First-principles data

At the ωB97X-D3(BJ) level, gaseous GaCl3(OH2) (name: aquatrichlorogallium) shows a shortest distance from the central gallium atom to a ligand chlorine atom of 2.125 Å, a max. central atom-ligand distance d(Ga-Cl) of 2.146 Å, a Ga–O interatomic distance of 2.079 Å, a minimum Cl-Ga-Cl angle of 117 °, a largest Cl–Ga–Cl bond angle of 118 ° and a smallest ∠(Cl–Ga–O) of 95 °.